Calculated properties

When the (110) surface of Ru2VGe in Fm-3m is calculated with r2SCAN+rVV10, the surface formation energy is 2.3 J m⁻².
When C15 HfCo2(3 1 1) is calculated with r2SCAN, the surface formation energy is 2.5 J m⁻².
We ran r2SCAN on Ga3 O5 Rb1(0 1 0) in Pmma, orthorhombic and found that its surface formation energy is 1.0 J m⁻².
When vanadium monoxide(0 1 0) in Pmmn, orthorhombic is calculated with r2SCAN, the surface formation energy is 1.4 J m⁻².
We ran r2SCAN on C5 Mo3 Zr2(0 1 0) in Cmcm, orthorhombic and found that its surface formation energy is 2.5 J m⁻².
When As1 Fe3 Ga1 Ta2(01-18) in R3m, rhombohedral (non-spin-polarized) is calculated with r2SCAN (remark: may be polar), the surface formation energy is 2.5 J m⁻².
We ran r2SCAN+rVV10 on the (12-32) surface of RaPb2TeSe2 in P-3m1 and found that its surface formation energy is 0.5 J m⁻².
When Ca1 F48 Mg7 Pb1 Si7(02-21) in R3, rhombohedral is calculated with r2SCAN (remark: may be polar), the surface formation energy is 0.9 J m⁻².